compound	system	theory	remark	log10 of the uptake rate on Mo(110) over that on dried SiO2 (150 °C)	log10 of the uptake rate on Mo(110) over that on dried SiO2 (250 °C)	log10 of the uptake rate on Mo(110) over that on dried SiO2 (350 °C)
bare Mo(110) versus dried amorphous SiO2, with strained, exposed Si and 1.4 free OH per nm²	initial uptake of bis(ethylbenzene)molybdenum with no inhibitor, precursor at 10 Pa	transition-state theory on rev-vdW-DF2//r2SCAN+rVV10 (no better than guessing on published processes)	this method missed its lab check on sticking probabilities; first steps on ideal surfaces, not a film's selectivity; one patch of a glass that a learned potential made; the slab has a lower form; this approach missed its lab check on selectivity; uptake on Mo(110) may be too high; uptake on dried SiO2 may be too low	9.6	8.7	8.1